r2SCAN+rVV10 run on methylated amorphous SiO2 with 2.8 Si-CH3/nm² and 1.4 OH/nm² (model of SiOCH), reaction O-H* + Ru(tmm)(CO)3 → O-Ru(CO)3(tmm·H)* (Ru(tmm)(CO)3 = tricarbonyl(trimethylenemethane)ruthenium) at a full inhibitor layer of acetic acid (bound by AcOH + OH* → C2H3O2* + H2O; 0.7 per nm²), 1.45 nm² cell (remark: one patch of a glass that a learned potential made; the slab may have a lower form) finished: d(H–C) of the reacting pair at the TS = 1.53 Å, d(Ru–O) of the reacting pair at the TS = 2.37 Å, d(O–H) of the reacting pair at the TS = 1.15 Å, d(Ru–C) of the reacting pair at the TS = 3.25 Å